Calculated properties

intermetallic Ba2Pt3 [C2/c, monoclinic], neutral platinum monovacancy (site 1 of 2), 30-atom cell / DFT (r2SCAN) / N(E) within ~0.4 eV of EF 0.334 states/eV per atom
Ba2Al3GaSe8 [Pm] / hybrid DFT (HSE06) (remark: doubtful: it includes the strain energy of another functional's geometry) / E_mix (ref. BaGa2Se4 and BaAl2Se4, both Cccm) 0.590 meV atom⁻¹
hafnium zirconium tin sulfide Hf2ZrSn2S10 [Cm, monoclinic] / r2SCAN+rVV10 / cell volume per atom 23 Å³/atom
ruthenium iridium silicide RuIr3Si2 [Pmc21, orthorhombic] / DFT (r2SCAN) / N(E) within ~0.4 eV of EF 0.480 states/eV per atom
silver manganese tin sulfide Ag2MnSnS4 [I-4, tetragonal], substitutional antimony on the tin site, 1 in 4 / DFT-PBEsol (remark: doubtful) / substitution energy 1.2 eV
Cu2ZnGeTe4 [I-4], Ga substituting for Cu (site 1 of 2), 1 in 10 / DFT (r2SCAN) / substitution energy 0.6 eV
Cs6BiSbTe6 [R3m, rhombohedral] / DFT-PBEsol / reciprocal of the direction-averaged inverse hole effective mass 1.244 m₀ / E_mix (ref. Cs3SbTe3 and Cs3BiTe3, both R3m) 0.524 meV atom⁻¹
intermetallic Co5Pd3 [I4/mmm, tetragonal], neutral palladium monovacancy (next to 10 Co and 2 Pd), 32-atom cell, Pd-rich / PET-OMat-S (machine-learned potential) / E_f 1.8 eV